DFT results

Ru$_2$Pt$_2$PdMn$_2$Ni in C2/m
functional: PET-OMat-S (machine-learned potential)
cell volume per atom: 14 Å³ per atom

HfSn$_4$S$_8$Se$_2$ in C2/m, +3% (001) biaxial strain, out-of-plane dimension fixed
functional: HSE06+D3(BJ)
calculated smallest direct gap: 1.733 eV